MgFe2O3 [C2/m] was studied in PBEsol+DMFT (remark: not the ground state), where its largest lasting moment of a d shell in the paramagnet equals 3.850 μB and its largest instantaneous moment of a d shell equals 3.869 μB.